First-principles data

Within PET-MAD-S 1.6 (machine-learned potential), TiNbRh₆Tl₄ in Cmmm is found to have a min. optical phonon freq. at Γ (imag. as negative) of 48.93 cm^-1.
Ir8Cu in I4/mmm was studied in MS-B86bl, where its average DOS within approximately ±0.2 eV of the Fermi level equals 1.093 states/eV per atom.
Within LDA, MnPd2PtNi4 in P4/mmm is found to have a net magnetization of 0.7 μ_B/atom.
CsCa₂BiO₅ in Immm was studied in LDA, where its conduction-band effective mass equals 0.49 m0.
Within rVV10, MgZn₂Cl₆ in C2/m is found to have a conduction-band effective mass of 0.40 m0.
copper(II) molybdate in Cmcm (+0.8% uniaxial strain parallel to [100]) was studied in HLE16, where its net magnetization equals 0.2 μ_B/atom.
Hf₆AlGa₂N₃ in C2/m was studied in AM05, where its calculated energy band gap equals 0.0 eV.
SiCl₃At in Pmn2₁ was studied in HSE06+BSE, where its exciton binding energy (lowest direct state) equals 2.430 eV.